Computed values

## AlAg (Fd-3m, No. 227), Ge-on-Al substitution, 1 out of 16
AM05 results
density of states within about 0.4 eV of the Fermi level: 0.347 states/eV per atom

## Al6Au3Co (P3m1, No. 156), neutral Au-site vacancy (next to 8 Al and 3 Au), cell size N_atoms = 40
PBEsol results
density of states within about 0.4 eV of the Fermi level: 0.246 states/eV per atom

## CoAlIr4Pt6 (Amm2, No. 38)
N12 results
remark: not the ground state
density of states within about 0.4 eV of the Fermi level: 1.293 states/eV per atom
spin polarisation near the Fermi level: -9.90 %
largest spin moment on one atom: 1.550 μB
energy of mixing from Pt3Ir2Al and Pt3Ir2Co in the Cmmm structure: -0.503 meV/atom

## Pd2YSi2 (I4/mmm, No. 139), Pt-on-Pd substitution, dopant: Pt, 10%
HSE06 results
density of states within about 0.4 eV of the Fermi level: 0.364 states/eV per atom

## Zr2HfAl4C6 (R-3m, No. 166), neutral Al-on-Hf antisite, cell size N_atoms = 52
r²SCAN+SOC results
density of states within about 0.4 eV of the Fermi level: 0.175 states/eV per atom

## AgIr2LiO6 (R3, No. 146), neutral Ag-on-Li antisite, cell size N_atoms = 40
LDA results
density of states within about 0.4 eV of the Fermi level: 0.668 states/eV per atom

## Al3PtCo2Zr3 (P-62m, No. 189), Ru-on-Co substitution, 1 out of 6
HSE06 results
density of states within about 0.4 eV of the Fermi level: 0.346 states/eV per atom

## Pd5ZrSc4 (P4/mmm, No. 123)
PBEsol results
density of states within about 0.4 eV of the Fermi level: 0.782 states/eV per atom

## PdPtFe4 (F-43m, No. 216)
r2SCAN results
density of states within about 0.4 eV of the Fermi level: 0.491 states/eV per atom
spin polarisation near the Fermi level: -48.18 %
largest spin moment on one atom: 2.919 μB

## TaVRh6 (P4/mmm), neutral H interstitial, 32-atom cell
PBEsol results
density of states within about 0.4 eV of the Fermi level: 0.617 states/eV per atom

## TiHfP (P31m, No. 157), neutral Ti-site vacancy, cell size N_atoms = 27
PBEsol results
density of states within about 0.4 eV of the Fermi level: 0.573 states/eV per atom

## ordered Sr0.25Ca0.75Zn2 (P3m1, No. 156), neutral H interstitial, cell size N_atoms = 36
SG4 results
density of states within about 0.4 eV of the Fermi level: 0.451 states/eV per atom

## Au4Mg5Ge (P4/mmm, No. 123)
BEEF-vdW results
remark: doubtful
density of states within about 0.4 eV of the Fermi level: 0.271 states/eV per atom

## InSc6Mg (P4/mmm, No. 123)
r²SCAN+SOC results
density of states within about 0.4 eV of the Fermi level: 1.406 states/eV per atom

## WHfO4 (I41md, No. 109)
LDA results
density of states within about 0.4 eV of the Fermi level: 0.378 states/eV per atom

## Ti2NbMo3N6 (R3), W substituting for Ti (site 1 of 2), 1 in 8
r²SCAN+SOC results
density of states within about 0.4 eV of the Fermi level: 0.356 states/eV per atom

## Nb5Si3 (Fmmm, No. 69)
r2SCAN results
density of states within about 0.4 eV of the Fermi level: 0.385 states/eV per atom

## A15 Nb3Ge (Pm-3n), Li substituting for Ge, 12.5% Li
HISS results
remark: doubtful: the average over energy may be far from the value at the Fermi level itself, and can even change the other way
density of states within about 0.4 eV of the Fermi level: 0.782 states/eV per atom

## Co3NiAl3 (R3m), Ru substituting for Co (site 1 of 3), 8.33% Ru
r2SCAN results
density of states within about 0.4 eV of the Fermi level: 0.739 states/eV per atom
spin polarisation near the Fermi level: -52.38 %
largest spin moment on one atom: 1.765 μB

## BaAuIn2Si (I4mm), neutral Si-on-Au antisite, 25-atom cell
r²SCAN+SOC results
density of states within about 0.4 eV of the Fermi level: 0.305 states/eV per atom

## NiIr (R-3m, No. 166), Au-on-Ni substitution, 1 out of 16
mBEEF results
density of states within about 0.4 eV of the Fermi level: 1.198 states/eV per atom

## calcium-intercalated graphite (CaC6)
r2SCAN results
density of states within about 0.4 eV of the Fermi level: 0.186 states/eV per atom

## CrMnCoSi (F-43m)
r2SCAN results
remark: doubtful: the run may have ended in a false, metastable or unconverged electronic or spin state
density of states within about 0.4 eV of the Fermi level: 0.565 states/eV per atom
spin polarisation near the Fermi level: -0.23 %
largest spin moment on one atom: 3.458 μB

## Sn3AuNi (P21/c, No. 14)
HISS results
density of states within about 0.4 eV of the Fermi level: 0.341 states/eV per atom